{"formula": "PbGaF₇", "sg": "C2/m, no. 12", "xc": "r2SCAN", "high-frequency dielectric constant ε_∞ (r2SCAN)": 2.91}
{"formula": "Rb₂Cu₂ZrTe₄", "sg": "C222, no. 21", "xc": "r2SCAN", "high-frequency dielectric constant ε_∞ (r2SCAN)": 6.33}
{"formula": "CaMgTe₂", "sg": "Fd3̄m, no. 227", "xc": "r2SCAN", "high-frequency dielectric constant ε_∞ (r2SCAN)": 6.61}
{"formula": "Ti3Te2O12", "sg": "P312", "xc": "r2SCAN", "high-frequency dielectric constant ε_∞ (r2SCAN)": 4.85}
{"formula": "B3 magnesium sulfide", "xc": "r2SCAN", "high-frequency dielectric constant ε_∞ (r2SCAN)": 3.76, "expt.": "MgS (rock-salt, Fm-3m): electronic permittivity 5.11"}
{"formula": "FeTiTe", "sg": "F-43m", "xc": "r2SCAN", "high-frequency dielectric constant ε_∞ (r2SCAN)": 19.22}
{"formula": "BiBeSiBO₆", "sg": "Pca2₁, no. 29", "xc": "r2SCAN", "high-frequency dielectric constant ε_∞ (r2SCAN)": 3.92}
{"formula": "KMo₂O₄F₅", "sg": "Pmn2₁, no. 31", "xc": "r2SCAN", "high-frequency dielectric constant ε_∞ (r2SCAN)": 2.81}
{"formula": "MgHg2CdSe4", "sg": "I-42m", "xc": "r2SCAN", "high-frequency dielectric constant ε_∞ (r2SCAN)": 7.71}
{"formula": "coesite (silica)", "xc": "r2SCAN", "high-frequency dielectric constant ε_∞ (r2SCAN)": 2.54, "expt.": "SiO2 (phase not stated): electronic permittivity 2.37"}
{"formula": "NaTiS₄", "sg": "P2₁/c, no. 14", "xc": "r2SCAN", "high-frequency dielectric constant ε_∞ (r2SCAN)": 6.41}
{"formula": "Hg₅Cd₁₂GeSe₆S₁₂", "sg": "Cm, no. 8", "xc": "r2SCAN", "high-frequency dielectric constant ε_∞ (r2SCAN)": 6.75}
{"formula": "Na₄Mg₃ZnH₁₂", "sg": "P1̄, no. 2", "xc": "r2SCAN", "high-frequency dielectric constant ε_∞ (r2SCAN)": 3.71}
{"formula": "K₂CuGaAs₂", "sg": "Ibam, no. 72", "xc": "r2SCAN", "high-frequency dielectric constant ε_∞ (r2SCAN)": 7.51}
{"formula": "Ag₂CuPSe₄", "sg": "I4̄, no. 82", "xc": "r2SCAN", "high-frequency dielectric constant ε_∞ (r2SCAN)": 10.17}
{"formula": "M-fergusonite lutetium niobate", "xc": "r2SCAN", "high-frequency dielectric constant ε_∞ (r2SCAN)": 4.62}